Task: estimate the PBE0-D3(BJ)/SMD//B3LYP-D4 with no outer waters and a literature proton hydration energy result for Cl⁻ substitution at [HfCl<sub>3</sub>(OH)<sub>3</sub>]²⁻ in water (consuming H⁺ and giving [HfCl<sub>4</sub>(OH)<sub>2</sub>]²⁻ + H<sub>2</sub>O) (remark: not checked against measurements, and ωB97M-V/SMD's mean absolute error on binding constants is 8.1 log units).
Answer: decimal logarithm of the equilibrium constant K at 25 °C 11.4

Task: estimate the PBE0-D3(BJ)/SMD//B3LYP-D4 with no outer waters and a literature proton hydration energy result for the aqueous equilibrium [WO3(OH)]⁻ + Cl⁻ + H2O + H⁺ ⇌ [WO2Cl(OH)2(H2O)]⁻ (remark: not checked against measurements, and ωB97M-V/SMD's mean absolute error on binding constants is 8.1 log units).
Answer: decimal logarithm of the equilibrium constant K at 25 °C 6.1

Q: What does DLPNO-CCSD(T)/CBS//B3LYP-D4 plus ωB97M-V/SMD solvation with no outer waters give for the addition of neutral H<sub>3</sub>PO<sub>4</sub> to [MoO<sub>2</sub>(OH)<sub>2</sub>(H<sub>2</sub>O)] yielding [MoO<sub>2</sub>(H<sub>2</sub>PO<sub>4</sub>)(OH)(H<sub>2</sub>O)<sub>2</sub>] in aqueous medium (ligand, in any protonation state: phosphate) (remark: not checked against measurements, and ωB97M-V/SMD's mean absolute error on binding constants is 8.1 log units)?
A: The decimal logarithm of the equilibrium constant K at 25 °C is 3.0.

Q: What does ωB97M-V/SMD//B3LYP-D4 with 12 explicit outer waters give for the aqueous equilibrium [MoO3F(H2O)2]⁻ + HF ⇌ [MoO2F2(OH)(H2O)]⁻ + H2O (remark: not checked against measurements, and ωB97M-V/SMD's mean absolute error on binding constants is 1.8 log units)?
A: The decimal logarithm of the equilibrium constant K at 25 °C is 1.4 and the standard Gibbs free energy of reaction at 25 °C is -7.9 kJ/mol.

Q: What does ωB97M-V/SMD//B3LYP-D4 with no outer waters give for the ligand-exchange equilibrium [Zr(OH)<sub>4</sub>(H<sub>2</sub>O)<sub>2</sub>] + HF ⇌ [ZrF(OH)<sub>3</sub>(H<sub>2</sub>O)<sub>2</sub>] + H<sub>2</sub>O in water (remark: not checked against measurements, and ωB97M-V/SMD's mean absolute error on binding constants is 8.1 log units)?
A: The decimal logarithm of the equilibrium constant K at 25 °C is 11.6 and the standard Gibbs free energy of reaction at 25 °C is -66.2 kJ/mol.

Task: estimate the r2SCAN-D4/SMD//B3LYP-D4 with no outer waters result for the addition of neutral H<sub>3</sub>PO<sub>4</sub> to [Zr(HPO<sub>4</sub>)(OH)<sub>2</sub>(H<sub>2</sub>O)<sub>3</sub>] yielding [Zr(HPO<sub>4</sub>)(H<sub>2</sub>PO<sub>4</sub>)(OH)(H<sub>2</sub>O)<sub>4</sub>] in aqueous medium (ligand, in any protonation state: phosphate) (remark: not checked against measurements, and ωB97M-V/SMD's mean absolute error on binding constants is 8.1 log units).
Answer: decimal logarithm of the equilibrium constant K at 25 °C 7.9

Q: What does DLPNO-CCSD(T)/CBS//B3LYP-D4 plus ωB97M-V/SMD solvation with no outer waters give for the aqueous equilibrium [SiO(OH)3]⁻ + C6H6O3 ⇌ [Si(C6H5O3)(OH)4]⁻ (ligand, in any protonation state: maltolate) (remark: not checked against measurements, and ωB97M-V/SMD's mean absolute error on binding constants is 8.1 log units)?
A: The decimal logarithm of the equilibrium constant K at 25 °C is -2.0.

Q: What does ωB97M-V/SMD//B3LYP-D4 with no outer waters and a literature proton hydration energy give for the aqueous equilibrium [CrO3Cl]⁻ + Cl⁻ + H⁺ ⇌ [CrO2Cl2(OH)]⁻ (remark: not checked against measurements, and ωB97M-V/SMD's mean absolute error on binding constants is 8.1 log units)?
A: The decimal logarithm of the equilibrium constant K at 25 °C is -10.2 and the standard Gibbs free energy of reaction at 25 °C is 58.0 kJ/mol.